Calculated properties

r2SCAN run on diamond-cubic Ge, Sn_Ge center, at the measured lattice, charge 0 (remark: such values missed their lab check; one k-point can split like atoms by about 0.3 eV) finished: mean initial-state Ge 2p binding energy shift of 4 atoms at 2.6 Å from the defect centre, relative to the pristine crystal = -0.14 eV, mean initial-state Ge 2p binding energy shift of 11 atoms at 4.0 Å from the defect centre, relative to the pristine crystal = -0.01 eV, mean initial-state Ge 2p binding energy shift of 4 atoms at 4.7 Å from the defect centre, relative to the pristine crystal = 0.02 eV